DFT results

At the PET-OMAD-S (machine-learned potential) level, Mg2CdZnS4 (I-42m) shows an elastic stiffness constant C44 of 27.84 GPa, a highest Gamma-point phonon wavenumber of the calculated cell of 344.7 1/cm, a Poisson's ratio from the Hill-averaged bulk and shear moduli of 0.354, an isotropic aggregate V_P of 5.151 km s⁻¹, an aggregate shear-wave velocity V_S of 2.449 km s⁻¹ and a θ_D from elastic constants of 292.0 K.

According to PBEsol, rhombohedral In5GaNP4As (R3) has an elastic stiffness constant C44 of 28.09 GPa, a highest Gamma-point phonon wavenumber of the calculated cell of 473.5 1/cm, a ΔH_mix relative to In6NP4As (R3) and Ga6NP4As (R3) of -13.52 meV atom⁻¹, a Poisson's ratio from the Hill-averaged bulk and shear moduli of 0.299, an empirical-model Hv of 5.161 GPa and an isotropic aggregate V_P of 4.798 km s⁻¹.

According to PET-OMAD-S (machine-learned potential), Zn5Se4Te (R3m) has an elastic stiffness constant C44 of 22.77 GPa, a Poisson's ratio from the Hill-averaged bulk and shear moduli of 0.305, an isotropic aggregate V_P of 4.135 km s⁻¹, an aggregate shear-wave velocity V_S of 2.189 km s⁻¹ and a θ_D from elastic constants of 254.5 K.

According to PET-OMat-S (machine-learned potential), tetragonal Sc4AgAl3 (I4/mmm) (remark: doubtful: it relaxed to a cell whose proportions differ from the given one's by over 8%) has an elastic stiffness constant C44 of 74.00 GPa, a Poisson's ratio from the Hill-averaged bulk and shear moduli of 0.299, an isotropic aggregate V_P of 5.633 km s⁻¹, an aggregate shear-wave velocity V_S of 3.017 km s⁻¹ and a θ_D from elastic constants of 371.0 K.